Compound, Space group, Method, Result, measured
BaSrTe2, No. 166, r2SCAN and r2SCAN+rVV10, ε∞ 5.40; ionic contribution to the dielectric constant 5.29; index of refraction (n) 2.32; refractive index anisotropy (Δn) 0.003; R (below Eg) 0.159; electronic dipole polarizability 22.7 Å³ per formula unit, -
zirconium oxide, No. 62, HSE06, ε∞ 4.45; index of refraction (n) 2.11; refractive index anisotropy (Δn) 0.102; R (below Eg) 0.127; electronic dipole polarizability 4.53 Å³ per formula unit, "ZrO2 (baddeleyite, P21/c): size of the birefringence 0.07 (single crystal, at 589 nm); ZrO2 (phase not stated): electronic permittivity 4.8 (refractive index squared), refractive index 2.19 (average index)"
K2UGeO6, No. 84, r2SCAN, ε∞ 3.26; ionic contribution to the dielectric constant 12.8; index of refraction (n) 1.81; refractive index anisotropy (Δn) 0.007; R (below Eg) 0.083; electronic dipole polarizability 16.7 Å³ per formula unit, -
BaMo2O4(PO4)2, No. 14, HSE06, ε∞ 3.20; index of refraction (n) 1.79; refractive index anisotropy (Δn) 0.114; R (below Eg) 0.080; electronic dipole polarizability 23.2 Å³ per formula unit, -